- water-induced splitting of the B(OH)2-OSi(OH)3 cluster (borosilicate glass model) at its B-O linkage in aqueous medium, no further explicit waters, etchant at 1 mol/L, direct path with no adduct: ωB97M-V/SMD//B3LYP-D4 (remark: this method missed its lab check; the change with temperature is unreliable) effective activation Gibbs energy at 80 °C (maximum rise above the lowest preceding minimum, reactants included) 146.3 kJ mol⁻¹, per-bond log10 TST rate (rate in s⁻¹) in water alone at T = 80 °C -8.8, effective activation Gibbs energy at 160 °C (maximum rise above the lowest preceding minimum, reactants included) 154.9 kJ mol⁻¹, per-bond log10 TST rate (rate in s⁻¹) in water alone at T = 160 °C -5.7
- wet-etch step in which HCl in water breaks the Sn-O bond of the SnO2 cluster model Sn(OH)2F-OSn(OH)3, 3 further explicit waters, etchant at 1 mol/L, its parts already together, a path on which the metal first binds the new group: ωB97M-V/SMD//B3LYP-D4 (remark: this method missed its lab check; the change with temperature is unreliable; the metal has fewer neighbors than in many solids, so may react far more easily than its film; the metal may hold too few waters; ωB97M-V's barriers on metals are below measured ones; forms with a further bridge, which can be much lower, were left out) effective activation Gibbs energy at 80 °C (maximum rise above the lowest preceding minimum, reactants included) 50.7 kJ mol⁻¹, log10 of the Eyring rate constant per bond (s⁻¹) at 80 °C and 1 M preassociated etchant 5.4
- aqueous HF attack on the Si-H bond of Si(SiH3)(OH)2-H, a cluster model of silicon, in the presence of H3O⁺, 3 further explicit waters, etchant at 1 mol/L, its parts already together, associative path: ωB97M-V/SMD//B3LYP-D4 (remark: this method missed its lab check; the change with temperature is unreliable) effective activation Gibbs energy at 80 °C (maximum rise above the lowest preceding minimum, reactants included) 77.4 kJ mol⁻¹, log10 of the Eyring rate constant per bond (s⁻¹) at 80 °C and 1 M preassociated etchant 1.4
- wet-etch step in which H3PO4 in water breaks the Sc-O bond of the Sc2O3 cluster model ScF2(H2O)-OSc(OH)2(H2O), 3 further explicit waters, etchant at 1 mol/L, a path on which the metal first binds the new group: ωB97M-V/SMD//B3LYP-D4 (remark: this method missed its lab check; the change with temperature is unreliable; the metal has fewer neighbors than in many solids, so may react far more easily than its film; the metal may hold too few waters; ωB97M-V's barriers on metals are below measured ones; forms with a further bridge, which can be much lower, were left out) effective activation Gibbs energy at 80 °C (maximum rise above the lowest preceding minimum, reactants included) 48.0 kJ mol⁻¹, log10 of the Eyring rate constant per bond (s⁻¹) at 80 °C and 1 M etchant 5.8, effective activation Gibbs energy at 160 °C (maximum rise above the lowest preceding minimum, reactants included) 50.6 kJ mol⁻¹, log10 of the Eyring rate constant per bond (s⁻¹) at 160 °C and 1 M etchant 6.9
- the aqueous cleavage of the Si-H bond of Si(SiH3)(OH)2-H (a cluster model of silicon) by OH⁻ with N(CH3)4⁺, 3 further explicit waters, etchant at 1 mol/L, its parts already together, associative path: ωB97M-V/SMD//B3LYP-D4 (remark: this method missed its lab check; the change with temperature is unreliable) effective activation Gibbs energy at 80 °C (maximum rise above the lowest preceding minimum, reactants included) 42.8 kJ mol⁻¹, log10 of the Eyring rate constant per bond (s⁻¹) at 80 °C and 1 M preassociated etchant 6.5
- aqueous cleavage of the Si-O bond of Si(CH2NH2)(OH)2-OSiH3 (a cluster model of a low-k film or a silane's monolayer) by F⁻, 3 further explicit waters, etchant at 1 mol/L, associative path: ωB97M-V/SMD//B3LYP-D4 (remark: this method missed its lab check; the change with temperature is unreliable) effective activation Gibbs energy at 80 °C (maximum rise above the lowest preceding minimum, reactants included) 70.1 kJ mol⁻¹, log10 of the Eyring rate constant per bond (s⁻¹) at 80 °C and 1 M etchant 2.5
- oxidative attack of ClO⁻ on the Si–Si bond of the Si(SiH3)(OH)2–SiH3 cluster model of Si in water, 3 further explicit waters, etchant at 1 mol/L, one-step oxidation: ωB97M-V/SMD//B3LYP-D4 (remark: this method missed its lab check; the change with temperature is unreliable; only the oxidant's O transfer was searched, and its Cl transfer may be much faster) effective activation Gibbs energy at 80 °C (maximum rise above the lowest preceding minimum, reactants included) 50.7 kJ mol⁻¹, log10 of the Eyring rate constant per bond (s⁻¹) at 80 °C and 1 M etchant 5.4
- Mo-O hydrolysis step in acidic wet etching of MoO3 (modeled by the MoO2(OH)-OMoO2OH cluster) with aqueous H3O⁺, 6 further explicit waters, etchant at 1 mol/L, hydrolysis: ωB97M-V/SMD//B3LYP-D4 (remark: this method missed its lab check; the change with temperature is unreliable; the metal has fewer neighbors than in many solids, so may react far more easily than its film; the metal may hold too few waters; ωB97M-V's barriers on metals are below measured ones; forms with a further bridge, which can be much lower, were left out) effective activation Gibbs energy at 80 °C (maximum rise above the lowest preceding minimum, reactants included) 40.0 kJ mol⁻¹, log10 of the Eyring rate constant per bond (s⁻¹) at 80 °C and 1 M etchant 6.9, effective activation Gibbs energy at 160 °C (maximum rise above the lowest preceding minimum, reactants included) 56.9 kJ mol⁻¹, log10 of the Eyring rate constant per bond (s⁻¹) at 160 °C and 1 M etchant 6.1
- the aqueous cleavage of the Si-Si bond of SiH(OH)-Si on an edge of a ten-atom cage cut from silicon and capped with H, as on a (100) face (a cluster model of silicon) by HF with H3O⁺, 3 further explicit waters, etchant at 1 mol/L, its parts already together, associative path: ωB97M-V/SMD//B3LYP-D4 (remark: this method missed its lab check; the change with temperature is unreliable) effective activation Gibbs energy at 80 °C (maximum rise above the lowest preceding minimum, reactants included) 104.8 kJ mol⁻¹, log10 of the Eyring rate constant per bond (s⁻¹) at 80 °C and 1 M preassociated etchant -2.6